missing oxygen atom in a low-density amorphous InGaZnO₄ network of 5.53 g/cm³, mean over O sites bonded to 2 In + 1 Ga + 1 Zn by r2SCAN (remark: a learned potential made the glass; not checked against measurements) -> energy relative to the average O site (charge +2) 0.08 eV